Calculated properties

* oxidative addition reaction Mo(C6H6)(CO)2 + NH3 → MoH(C6H6)(NH2)(CO)2 in the gas phase: PW6B95-D3(BJ)//ωB97X-D3(BJ) (remark: the same calculation in ωB97M-V missed its lab check on transition metals' reaction enthalpies) 298 K reaction enthalpy -19.8 kJ/mol
* isolated neutral Ga–W atom pair, unrestricted formalism, lowest electronic state obtained: scalar-relativistic PBE0 (remark: unlike r2SCAN's) N_α − N_β at R = 1.1 Å 1
* a-InGaZnO4 (cooling rate 3 K/ps), In atom (bonded to 6 O; 3.77 Å from the defect) at an O vacancy holding one H (charge -1; as H on metal; the missing O was bonded to 1 Ga and 2 Zn; nearest metals Ga at 1.8 Å, Zn at 2.0 Å, Zn at 2.7 Å, Ga at 3.0 Å and Ga at 3.3 Å): HSE06 on r2SCAN geometries (remark: such values missed their lab check, which had only other elements; a learned potential made the glass; metals trap two of the electrons, and in HSE06 such forms are almost never as stable as charge +1; includes a lasting rearrangement of the glass; the sign means little, as η is near 1) ¹¹⁵In quadrupolar coupling constant C_Q -124 MHz
* a-SiO2 (4.1 OH/nm²), reaction O-[C6H15Si]* + HfCl4 → O-HfCl3* + [C6H15Si]Cl at a full inhibitor layer of butyl(dimethylamino)dimethylsilane (bound by SiMe2(nBu)(NMe2) + H* → SiC6H15* + C2H7N; 2.1 per nm²), cell footprint 1.45 nm², gas pressure set to 10 Pa: transition-state theory on rev-vdW-DF2//r2SCAN+rVV10 (remark: not checked against measurements; one patch of a glass that a learned potential made; the slab has a lower form; with estimated vibrations) common logarithm of the net per-site reaction rate in s⁻¹ at 150 °C, competition from other reactions ignored -17.1, common logarithm of the net per-site reaction rate in s⁻¹ at 250 °C, competition from other reactions ignored -13.9, common logarithm of the net per-site reaction rate in s⁻¹ at 350 °C, competition from other reactions ignored -11.7